DFT results

Li3Cr3TiO8 (R-3m) / r2SCAN+U / in-plane (ab) hole effective mass 3.2 m_0 / hole eff. mass (c direction) 4.5 m_0
C7H13O8N (P1) / r2SCAN+rVV10 / modulus of rigidity (G) 7.9 GPa / tensile modulus 21.1 GPa / lateral contraction ratio ν 0.34 / density 1.63 g/cc / bulk modulus of elasticity 17.8 GPa / universal anisotropic index 13